Calculated properties

According to r²SCAN+rVV10 and HSE06, cubic MgCr2Te4 (space group #227) has a highest infrared-active longitudinal optical mode frequency of 268 1/cm.

At the r2SCAN level, LiGaO2 (space group Pna21) shows a highest infrared-active longitudinal optical mode frequency of 777 1/cm.

According to r2SCAN, tetragonal BiGaO2S (space group #99) has a highest infrared-active longitudinal optical mode frequency of 524 1/cm.

According to r²SCAN+U and HSE06, triclinic V(PO4)F (vanadium fluorophosphate) (space group #2) has a highest infrared-active longitudinal optical mode frequency of 1241 1/cm.

According to r2SCAN, Sr6CaSn(BO3)6 (space group R-3) has a highest infrared-active longitudinal optical mode frequency of 1373 1/cm.

At the r²SCAN and HSE06 level, K2RhF6 (space group P-3m1) shows a highest infrared-active longitudinal optical mode frequency of 642 1/cm.

According to r2SCAN, ScNiAs (space group F-43m) has a highest infrared-active longitudinal optical mode frequency of 290 1/cm.

According to r2SCAN, monoclinic AgSiF5 (space group #15) has a highest infrared-active longitudinal optical mode frequency of 891 1/cm.

At the r²SCAN+U and HSE06 level, Y2NiCoO6 (space group P21/c) shows a highest infrared-active longitudinal optical mode frequency of 672 1/cm.

At the r2SCAN level, rhombohedral Cu3TaTeS3 (space group #160) shows a highest infrared-active longitudinal optical mode frequency of 420 1/cm.

According to r²SCAN and r²SCAN+rVV10, monoclinic KF·4H2O (space group #14) has a highest infrared-active longitudinal optical mode frequency of 3683 1/cm.

At the r²SCAN and r²SCAN+rVV10 level, rhombohedral RbLaS2 (space group #166) shows a highest infrared-active longitudinal optical mode frequency of 286 1/cm.

At the r2SCAN level, cubic TaPtGa (space group #216) shows a highest infrared-active longitudinal optical mode frequency of 222 1/cm.

At the r2SCAN level, Na2MoO2F4 (space group P21/c) shows a highest infrared-active longitudinal optical mode frequency of 1024 1/cm.

According to r2SCAN, orthorhombic KLi2As (space group #59) has a highest infrared-active longitudinal optical mode frequency of 455 1/cm.

At the r²SCAN+U and HSE06 level, SrNi2(AsO4)2 (space group R-3) shows a highest infrared-active longitudinal optical mode frequency of 926 1/cm.

At the r²SCAN and r²SCAN+rVV10 level, Tl2CS3 (space group C2/c) shows a highest infrared-active longitudinal optical mode frequency of 919 1/cm.

At the r2SCAN level, cubic La3YO6 (space group #206) shows a highest infrared-active longitudinal optical mode frequency of 551 1/cm.

At the r²SCAN and r²SCAN+rVV10 level, Cs2NaHoCl6 (space group Fm-3m) shows a highest infrared-active longitudinal optical mode frequency of 296 1/cm.

According to r²SCAN and r²SCAN+rVV10, spinel Lu2CdSe4 has a highest infrared-active longitudinal optical mode frequency of 223 1/cm.

At the r²SCAN+U and HSE06 level, monoclinic CaFeGe2O6 (space group #15) shows a highest infrared-active longitudinal optical mode frequency of 874 1/cm.

According to r²SCAN and r²SCAN+rVV10, tetragonal CdZnSe2 (space group #115) has a highest infrared-active longitudinal optical mode frequency of 232 1/cm.

At the r²SCAN+rVV10 and PBEsol+U level, triclinic Li2TlPdBr6 (space group #2) shows a highest infrared-active longitudinal optical mode frequency of 295 1/cm.

At the PBEsol level, cubic gadolinium oxide shows a highest infrared-active longitudinal optical mode frequency of 568 1/cm.

At the r²SCAN+U and HSE06 level, α-lithium hexafluorovanadate(III) shows a highest infrared-active longitudinal optical mode frequency of 674 1/cm.

According to r2SCAN, tetragonal Ba2ZnF6 (space group #139) has a highest infrared-active longitudinal optical mode frequency of 502 1/cm.

At the r²SCAN+U+rVV10 and HSE06 level, Cs2MnBr4 (space group Pnma) shows a highest infrared-active longitudinal optical mode frequency of 254 1/cm.

According to r²SCAN+rVV10 and PBEsol+U, ZnMnTe2 (space group P-4m2) has a highest infrared-active longitudinal optical mode frequency of 220 1/cm.

At the r2SCAN level, tetragonal CuHg2AlS4 (space group #82) shows a highest infrared-active longitudinal optical mode frequency of 448 1/cm.

According to r²SCAN and r²SCAN+rVV10, cubic Cd8Te7Se (space group #216) has a highest infrared-active longitudinal optical mode frequency of 174 1/cm.

At the r2SCAN level, tetragonal KN3 (space group I4/mcm) shows a highest infrared-active longitudinal optical mode frequency of 2168 1/cm.

At the r²SCAN and r²SCAN+rVV10 level, triclinic Ba2LaGaS5 (space group #2) shows a highest infrared-active longitudinal optical mode frequency of 389 1/cm.